| Formula | Space group | Case | Functional | Remark | Result |
|---|---|---|---|---|---|
| monoclinic HfO<sub>2</sub> | - | vacancy-fluorine pair (VO–FO), on the O site with 4 Hf neighbours at a mean 2.20 Å and the O site with 3 Hf neighbours at a mean 2.08 Å, net spin 0 μB at charge -1 and 1 μB at charge -2 | DD-r2SCAN | a lower electronic state was found; such values missed their lab check | vertical photoionization energy (electron release from charge -2) 1.37 eV |
| 4H-SiC | - | iridium on the silicon site (IrSi), on the hexagonal site of Si, net spin 2 μB at charge -1 and 3 μB at charge -2 | r²SCAN | such energies were too low in their lab check | vertical photoionization energy (electron release from charge -2) 0.42 eV; vertical emission energy if radiative (hole capture at charge -2) 2.18 eV |
| baddeleyite (ZrO<sub>2</sub>) | - | rhenium on the zirconium site (ReZr), net spin 2 μB at charge -1 and 1 μB at charge -2, in a metastable form at charge -2 | HSE | one charge is never the lowest (negative U); such energies were too low in their lab check | vertical photoionization energy (electron release from charge -2) 1.70 eV |
| beta-Ga2O3 | C2/m | interstitial C, net spin 1 μB at charge +3 and 0 μB at charge +2, in a metastable form at charge +3 | HSE | one charge is never the lowest (negative U); the host also self-traps holes; such energies were too low in their lab check | vertical photoionization energy (hole release from charge +3) 3.25 eV |
| alpha-quartz SiO2 | P3221 | Ga on Si's site next to interstitial H, net spin 1 μB at charge -1 and 0 μB at charge -2, in a metastable form at charge -1 | HSE | one charge is never the lowest (negative U); the pair isn't bound at some charges; such energies were too low in their lab check | vertical photoionization energy (electron release from charge -2) 4.57 eV; vertical emission energy if radiative (hole capture at charge -2) 3.25 eV |
| beta-Si<sub>3</sub>N<sub>4</sub> | P6<sub>3</sub>/m, hexagonal | nitrogen self-interstitial (N<sub>i</sub>), net spin 0 μB at charge -1 and 1 μB at charge -2, in a metastable form at charge -1 | HSE | one charge is never the lowest (negative U); such energies were too low in their lab check | vertical photoionization energy (electron release from charge -2) 3.88 eV; vertical emission energy if radiative (hole capture at charge -2) 1.89 eV |
| InGaZnO<sub>4</sub> | P2/m, monoclinic | vacancy-aluminum pair (VO–AlZn), with its cations ordered, on the O site with 3 In + 1 Zn neighbours at a mean 2.12 Å, net spin 1 μB at charge +2 and 0 μB at charge +1, in a metastable form at charge +1 | HISS | one charge is never the lowest (negative U); the pair isn't bound at some charges; such values missed their lab check | vertical photoionization energy (electron release from charge +1) 2.01 eV; vertical emission energy if radiative (hole capture at charge +1) 2.03 eV; vertical photoionization energy (hole release from charge +2) 4.02 eV |
| rutile (TiO<sub>2</sub>) | - | silver on the titanium site (AgTi), net spin 0 μB at charge +1 and 1 μB at charge 0 | HSE | the same atoms are lower as another defect; depends on the cell's size; the host also self-traps holes; such energies were too low in their lab check | vertical photoionization energy (hole release from charge +1) 1.60 eV |
| wurtzite ZnO | - | nitrogen in an interstitial position (N<sub>i</sub>), net spin 2 μB at charge +1 and 1 μB at charge 0 | HSE | such energies were too low in their lab check | vertical photoionization energy (electron release from charge 0) 1.64 eV; vertical emission energy if radiative (hole capture at charge 0) 0.90 eV |
| wurtzite GaN | - | fluorine on the nitrogen site (FN), net spin 0 μB at charge +2 and 1 μB at charge +1 | HISS | one charge is never the lowest (negative U); such values missed their lab check | vertical photoionization energy (electron release from charge +1) 2.05 eV; vertical emission energy if radiative (hole capture at charge +1) 2.01 eV |